{"compound": "ordered BaSn₀.₅Ge₀.₅F₆", "space_group": "C2/m", "method": "BLYP", "formation energy [eV/atom]": -3.1}
{"compound": "ordered Si₀.₅Ge₂.₅N₄", "space_group": "Cc", "system": "(001)-plane biaxial strain: -2.4%", "method": "GGA-PBEsol", "lattice constant a [Å]": 7.966, "lattice constant b [Å]": 13.73, "lattice constant c [Å]": 5.996, "density [g/cm³]": 5.098, "mean distance to the nearest neighbour [Å]": 1.784, "shortest distance from Si to its first shell of neighbours [Å]": 1.711}
{"compound": "GeSi₂O₆", "space_group": "C2", "method": "r2SCAN+D3(BJ)", "volume [Å³/atom]": 13}
{"compound": "SnSi5", "space_group": "Imm2", "method": "LDA", "volume [Å³/atom]": 21}
{"compound": "ReWS₄", "space_group": "P6̄m2", "system": "with the lattice vectors of TaWS₄", "method": "LDA (VWN)", "calculated band gap [eV]": 0.0}
{"compound": "Li₂MgSb₂O₇", "space_group": "I4/mmm", "system": "external pressure of 3 GPa", "method": "GGA-PBE", "volume [Å³/atom]": 11}
{"compound": "Ga4N3Cl3", "system": "sheet", "method": "PBE+D3(BJ)", "calculated smallest direct gap [eV]": 2.597}
{"compound": "Sr2TiNbO6", "space_group": "P4/mmm", "system": "-2% biaxial strain in the (001) plane", "method": "GGA-PBE", "remark": "doubtful: the k-mesh, or the interpolation on it, may be too coarse", "density of states within about 0.2 eV of the Fermi level [states/eV per atom]": 0.195}